Simulation summary

GeSSe, sheet
functional: DFT-r2SCAN
remark: doubtful
ionization potential: 6.35 eV

InGaPAs [P-4m2]
functional: DFT-PBE
volume: 25.0 Å³ per atom